formula & case & method & ECN of Ga & average bond distance of Ga to its bonded neighbors [Å] & ECN of Sc & average bond distance of Sc to its bonded neighbors [Å] & ECN of N & average bond distance of N to its bonded neighbors [Å] \\
\hline
scandium-doped GaN, hexagonal BN-like polymorph with planarity enforced, 45.8% cation-site doping & fully relaxed Ga$_{26}$Sc$_{22}$N$_{48}$ supercell, one special quasi-random structure & r2SCAN+rVV10 & 4.2 & 2.018 & 4.7 & 2.132 & 4.4 & 2.068 \\